Simulation summary

| compound | case | functional | remark | ⁷¹Ga QCC (C_Q) [MHz] |
|---|---|---|---|---|
| non-crystalline InGaZnO$_{4}$ formed by cooling at 3 kelvin per picosecond | Ga atom (bonded to 4 O; 3.83 Å from the defect) at an O vacancy holding one H (charge -1; as H on metal; the missing O was bonded to 3 In; nearest metals In at 1.9 Å, In at 1.9 Å, In at 2.0 Å, Zn at 2.9 Å and Ga at 3.5 Å) | HSE06 on r2SCAN geometries | such values missed their lab check; a learned potential made the glass; metals trap two of the electrons, and in HSE06 such forms are almost never as stable as charge +1; includes a lasting rearrangement of the glass | -18.5 |